Calculated properties

At the WC level, a thin (110)-oriented layer of LuCd (about 13 Å thick, with In for the outermost Cd) shows a calculated electronic band gap of 0.00 eV.
At the HSE06 level, filled Re3B-type V3PN shows a DOS near EF (about ±0.2 eV) of 0.395 states/eV per atom.
At the HSE06 level, SrCu3 (space group P63/mmc, No. 194) shows a calculated electronic band gap of 0.00 eV.
At the r2SCAN level, a neutral interstitial N atom in Ir3B2 (space group Fdd2, No. 43) (30-atom cell, B-rich) shows a formation energy E_f of 3.11 eV.
According to r2SCAN, Y2Sc5InN8 (space group C2/m) has a cell parameter a of 10.86 Å, a b lattice parameter of 3.279 Å and a unit-cell edge length c of 11.31 Å.
At the OFR2 level, a neutral interstitial H atom in PtPdNi4 (space group F-43m, No. 216) (24-atom cell, from the pure elements) (remark: doubtful: it includes the strain energy of another functional's geometry) shows a formation energy E_f of 0.13 eV.
According to HSEsol, HfNiBi (space group Pmma, No. 51) has a calculated electronic band gap of 0.00 eV.
According to r2SCAN, BaSn2Te3 (space group P-3m1, No. 164) has a calculated electronic band gap of 0.90 eV.
According to r2SCAN+SOC, RuPd5GeSi2 (space group Amm2, No. 38) (remark: doubtful: it includes the strain energy of another functional's geometry) has a formation energy from the elements of -0.51 eV/atom.
According to PET-OMat-S (machine-learned potential), Co at the Ni position in Nb4NiInC2 (space group P-6m2, No. 187) (1 in 4) has a substitution energy E_sub of 0.23 eV.
According to HSE06, the (11-20) surface of HgGeS (space group P3m1) (8.9 Å film) has a calculated minimum direct band gap of 1.514 eV.
According to r2SCAN, Cu at the Zn position (next to 4 Ru and 8 Zn) in RuAg2Zn5 (space group C2/m, No. 12) (1 in 20) has a cell parameter a of 5.527 Å, a b lattice parameter of 5.522 Å, a unit-cell edge length c of 8.067 Å, a mean dopant–neighbour distance over the 12 closest atoms of 2.656 Å and a relative change in mean atomic volume of -0.291 %.